Computed values

Si–Sn bond cleavage in SiF3-SnH3 (a cluster model of SiGeSn) by F⁻ in aqueous solution, 3 further explicit waters, etchant at 1 mol/L, associative path / r²SCAN-D4/SMD//B3LYP-D4 (remark: this method missed its lab check; the change with temperature is unreliable; rough, as its top isn't a saddle) / log10 of the Eyring rate per bond in s⁻¹ (80 °C, 1 mol/L of etchant) 7.5